When a surface O atom (bonded to Si, and to Hf of the adsorbate; 0.3 Å below the adsorbate-free surface's top heavy atom) beside the adsorbed product of the step O-Hf(NEtMe)3* + Me2NNH2 → O-Hf(NEtMe)2(NHNMe2)* + HNEtMe (earlier: Hf(NEtMe)4 binds at O-H and loses NEtMe as HNEtMe) on α-cristobalite SiO2(101) slab with single (Q3) silanols at a coverage of 4.9 nm⁻² (coverage 0.61 per nm²) is calculated with HSE06 ΔSCF on r²SCAN+rVV10 geometries (remark: its lab check passed, but had no case like this; the product may have lower forms), the O 1s XPS binding energy referred to the vacuum level of the surface before adsorption and calibrated to a single measured peak is 536.14 eV and the ΔBE(O 1s) vs. the substrate peak is -1.81 eV.